DFT results

AuSnSb<sub>2</sub> (gold tin antimonide) (Cmmm, No. 65), (100) face, 5.9 Å thin film / PET-OMat-S (machine-learned potential) / specific surface energy: 0.2 J m-2
Sr-Zn-Al compound Sr<sub>6</sub>Zn<sub>5</sub>Al (Cmmm, No. 65), Ba<sub>Sr</sub> defect (8-fold site), Ba doping level: 16.7% / PBEsol / D(E) averaged from about 0.4 eV below to about 0.4 eV above E<sub>F</sub>: 0.686 states/eV per atom
AsP<sub>2</sub>Rb<sub>6</sub>Tl<sub>3</sub> (C2, No. 5) / PBEsol / polycrystalline longitudinal sound velocity: 2.349 km s⁻¹ / polycrystalline shear wave velocity: 1.238 km s⁻¹ / Debye temperature from elastic constants: 123.1 K
Mo-Fe-Rh-Ni compound MoFeRhNi (I-4m2, No. 119), (100) face, 5.5 Å thin film / PET-OMat-S (machine-learned potential) / specific surface energy: 2.7 J m-2
Ba<sub>2</sub>SrS<sub>3</sub> (barium strontium sulfide), (100) film, parent-cubic {110} orientation, thickness of about 11 Å, with replacement of the outermost barium by calcium / HSE06 / electron affinity χ: 2.3 eV
Ti<sub>3</sub>Se (titanium selenide) (Pm-3n, No. 223) / HSE06 / enthalpy of formation: -0.4 eV/atom
LaCuZnGa2 (I-4m2), (100) surface, 4.3 Å film / LDA / WF: 4.1 eV
ZrTe (zirconium telluride), sheet / HSE06 (remark: doubtful) / ionization potential: 3.9 eV
GeNiPd<sub>5</sub>Si<sub>2</sub> (Amm2, No. 38), (010) face, 5.6 Å thin film / HSE06 / WF: 4.6 eV
La<sub>2</sub>AgSi<sub>3</sub> (lanthanum silver silicide) (P-6m2, No. 187), neutral O<sub>i</sub> defect, supercell size: 24 atoms / HISS / D(E) averaged from about 0.4 eV below to about 0.4 eV above E<sub>F</sub>: 0.343 states/eV per atom
Cu2HgSiS4 (I-42m) / PBEsol / enthalpy of formation: -0.4 eV/atom
Pt-Sn compound Pt<sub>2</sub>Sn<sub>3</sub> (P6<sub>3</sub>/mmc, No. 194), Ag<sub>Pt</sub> defect, Ag doping level: 25% / SCAN / D(E) averaged from about 0.4 eV below to about 0.4 eV above E<sub>F</sub>: 0.313 states/eV per atom